| compound | symmetry | system | functional | theoretical band gap [eV] |
|---|---|---|---|---|
| MgSc3Ir2 | P4/mmm | (110) surface, 8.8 Å film | DFT-HSE06 | 0.00 |
| indium aluminum antimonide (In3Al2Sb5) | I-4m2, #119 | (100) surface, 9.0 Å thick film | HSE12s | 1.20 |
| Ba2MgAu | P4/mmm | - | DFT-HSE06 | 0.00 |
| cubic spinel cadmium indium oxide | - | - | DFT-HSE06 | 2.54 |